Simulation summary

formula  symmetry  system  method  result
EuAtCl  Pnma, #62  151Eu Mössbauer resonance  r²SCAN+rVV10  Eu Mössbauer isomer shift with respect to EuF3 -14.5 mm/s; nuclear quadrupole coupling constant of europium 4.01 mm/s; zz component of the Eu electric-field-gradient tensor in its principal axis system 3.19 ×10²¹ V/m²; EFG asymmetry parameter η at the Eu site 0.52
In2PdY5  Pbam, #55  -  r2SCAN  Y 4d projected DOS at the Fermi level (states/eV per Y atom) 0.86; Pd 4d projected DOS at the Fermi level (states/eV per Pd atom) 0.18; In 5s projected DOS at the Fermi level (states/eV per In atom) 0.015; In 5p projected DOS at the Fermi level (states/eV per In atom) 0.33